| crystal | symmetry | system | method | remark | result |
|---|---|---|---|---|---|
| ZrNbNO₃ | P2₁ | - | MACE-MPA-0 (machine-learned potential) | - | bulk modulus 176 GPa |
| W4Cr | R-3m | -2% biaxial strain in the (11-20) plane | r2SCAN | - | mean atomic volume 15 Å3/atom |
| LaNiSnH₂ | P6₃/mmc | +1.5% uniaxial strain along [0001] | PET-OMat-S (machine-learned potential) | - | E(ε) − E(0) 0.706 meV atom⁻¹; stress along the uniaxial loading direction (positive for tension) 0.942 GPa |
| Sn | Pm-3m | - | PBEsol | - | mean magnitude of the group velocity on the Fermi surface 13.38 10⁵ m/s |
| YRe₂SiC | Cmcm | - | PBE | - | mean atomic volume 16 Å3/atom |
| PtSTe | P2₁/m | - | PBE+D3(BJ) | - | lattice constant a 4.933 angstrom; b-axis length 3.842 angstrom; length of lattice vector c 6.605 angstrom; crystal density 9.415 g/cm³; average nearest-neighbor distance 2.500 angstrom |
| GeSi₃C₃Sn | P3m1 | - | MACE-MPA-0 (machine-learned potential) | doubtful: it includes the strain energy of another functional's geometry | formation energy 0.0 eV atom⁻¹ |
| Na₄CdTl₃ | P4̄m2 | - | PET-OMAD-S (machine-learned potential) | - | minimum optical phonon frequency ω_min at the Γ point (imaginary modes negative) 20.62 cm⁻¹ |